Crystal, Space group, Theory, Remark, Result
BiIn2Au4Ba, R-3m, r2SCAN meta-GGA, -, states at Fermi level with spin-orbit coupling 0.36 per eV per atom
In3PtPd2Y3, P-62m, r2SCAN meta-GGA, -, states at Fermi level with spin-orbit coupling 0.86 per eV per atom
Tl3Ho, Pm-3m, r2SCAN meta-GGA, -, states at Fermi level with spin-orbit coupling 0.54 per eV per atom
La3IrS2, I4/mmm, r2SCAN+rVV10, -, states at Fermi level with spin-orbit coupling 0.58 per eV per atom; cohesive energy with spin-orbit coupling 6.08 eV/atom
Tl6SeS2, C2/m, r2SCAN+rVV10, -, states at Fermi level with spin-orbit coupling 0.02 per eV per atom
ReHoBa2O6, Fm-3m, r2SCAN meta-GGA, 4f levels left out, states at Fermi level with spin-orbit coupling 0.29 per eV per atom
Er4I5, C2/m, r2SCAN+rVV10, 4f levels left out, states at Fermi level with spin-orbit coupling 0.29 per eV per atom
Pt5Ni6V, Immm, r2SCAN meta-GGA, -, states at Fermi level with spin-orbit coupling 1.02 per eV per atom; cohesive energy with spin-orbit coupling 5.00 eV/atom